Calculated properties

1. hexagonal BeNaAs (P$\bar{6}$m2), with the lattice vectors of NaBeP: r²SCAN minimum optical phonon frequency ω$_{min}$ at the Γ point (imaginary modes negative) 145.2 cm-1